Calculated properties

HSE06 gives Mg on the Al site next to Ca on the La site in rhombohedral perovskite lanthanum aluminium oxide (remark: a level of Ca_La–Mg_Al may be missing) a (0/2−) charge transition level above the VBM of 0.68 eV and a (0/2−) charge transition level below the CBM of 4.78 eV. HSE06 predicts that N on the S site in Cu2HgSiTeS3 [Cm, monoclinic] (Wyckoff position 2a (0.89, 0, 0.73)) (remark: further charges may be stable) has a (0/−) charge transition level above the VBM of 0.52 eV and a (0/−) charge transition level below the CBM of 0.69 eV. r2SCAN with HSE06 band edges predicts that vanadium on the Mo site in Bi14Mo5O36 [C2, monoclinic] (Wyckoff position 4c at (0.16, 0.52, 0.9)) (remark: further charges may be stable) has a (+/−) charge transition level above the VBM of 0.88 eV and a (+/−) charge transition level below the CBM of 2.76 eV. r2SCAN with HSE06 band edges predicts that an O interstitial in double perovskite tricalcium tellurate has a (2+/+) charge transition level above the VBM of 0.39 eV. r2SCAN with HSE06 band edges predicts that Nb vacancy in InNbO4 [C2/m] has a (2−/5−) charge transition level above the VBM of 2.96 eV and a (2−/5−) charge transition level below the CBM of 2.09 eV. DD-RSH-CAM predicts that an Al antisite on the Sb site in Cs3Al2Sb3 [P21/m, monoclinic] (2e Wyckoff site, (x, y, z) = (0.32, 0.25, 0.46)) has a (−/2−) charge transition level above the VBM of 1.34 eV and a (−/2−) charge transition level below the CBM of 0.11 eV. HSE06 gives N on the Te site in Cu2CdSnTe2S2 [Fmm2, orthorhombic] a (0/−) charge transition level above the VBM of 0.03 eV and a (0/−) charge transition level below the CBM of 0.53 eV. DD-RSH-CAM predicts that a vanadium antisite on the La site in lanthanum orthovanadate [P21/c, monoclinic] has a (2+/0) charge transition level above the VBM of 2.70 eV and a (2+/0) charge transition level below the CBM of 3.99 eV. DD-RSH-CAM gives O on the P site in ordered InAs0.5P0.5 [I-42d, tetragonal] a (+/0) charge transition level above the VBM of 0.92 eV and a (+/0) charge transition level below the CBM of 0.05 eV. r2SCAN gives Cr on Zr's site in amorphous ZrO2 (mean over sites) (remark: the same calculation in HSE06 failed its lab check; a learned potential made the glass) a (0/−) charge transition level above the VBM of 1.44 eV, a (−/2−) charge transition level above the VBM of 3.34 eV and a (2+/0) charge transition level above the VBM of 0.50 eV. HSE06 gives Sn on the Sb site in diantimony tritelluride [C2/m, monoclinic] (Wyckoff 4i, at 0.02 0 0.29 in direct coordinates) (remark: further charges may be stable) a (+/−) charge transition level above the VBM of 0.10 eV and a (+/−) charge transition level below the CBM of 0.42 eV. DD-RSH-CAM gives a vacancy on the P sublattice in SrIn2P2 [P63/mmc, hexagonal] a (+/0) charge transition level above the VBM of 0.25 eV, a (+/0) charge transition level below the CBM of 0.78 eV, a (0/−) charge transition level above the VBM of 0.43 eV, a (0/−) charge transition level below the CBM of 0.59 eV, a (−/2−) charge transition level above the VBM of 0.92 eV and a (−/2−) charge transition level below the CBM of 0.10 eV. HSE06 predicts that an interstitial P atom in diamond cubic elemental silicon [Fd-3m, cubic] has a (+/0) charge transition level above the VBM of 0.47 eV, a (+/0) charge transition level below the CBM of 0.68 eV, a (0/−) charge transition level above the VBM of 0.66 eV and a (0/−) charge transition level below the CBM of 0.49 eV. r2SCAN with HSE06 band edges predicts that W on the Y site in YAG (yttrium aluminium garnet) [Ia-3d, cubic] has a (3+/2+) charge transition level above the VBM of 1.69 eV, a (3+/2+) charge transition level below the CBM of 4.56 eV, a (2+/+) charge transition level above the VBM of 3.06 eV, a (2+/+) charge transition level below the CBM of 3.19 eV, a (+/0) charge transition level above the VBM of 4.77 eV and a (+/0) charge transition level below the CBM of 1.49 eV. HSE06 gives a Ge interstitial in ilmenite-type magnesium metagermanate [R-3, rhombohedral] (remark: further charges may be stable) a (4+/2+) charge transition level above the VBM of 3.28 eV, a (4+/2+) charge transition level below the CBM of 2.66 eV, a (2+/0) charge transition level above the VBM of 4.63 eV and a (2+/0) charge transition level below the CBM of 1.31 eV. HSE06 gives a Li interstitial in LiCuO [I4/mmm, tetragonal] (remark: further charges may be stable) a (+/0) charge transition level above the VBM of 1.07 eV and a (+/0) charge transition level below the CBM of 1.23 eV.